Calculated properties

HSE06 on r2SCAN geometries predicts that an In atom (bonded to 5 O at 2.09 to 2.36 Å) in a-InGaZnO (In:Ga:Zn = 2:1:1) (defect-free, quenched sample 3) (remark: such values missed their lab check, which had only other elements; a learned potential made the glass) has a ¹¹⁵In NQCC (C_Q) of -158 MHz.

r²SCAN predicts that an In atom (bonded to 6 O; 3.42 Å from the defect) at interstitial H (charge -1; as a hydroxyl; nearest metals In at 2.6 Å, In at 2.7 Å, Ga at 2.8 Å, In at 2.8 Å and In at 3.0 Å) in amorphous InGaZnO4 (cooled at 270 K/ps) (remark: such values missed their lab check, which had only other elements; a learned potential made the glass; metals trap two of the electrons, and in HSE06 such forms are almost never as stable as charge +1; includes a lasting rearrangement of the glass) has a ¹¹⁵In NQCC (C_Q) of -305 MHz and an EFG asymmetry parameter η of 0.28.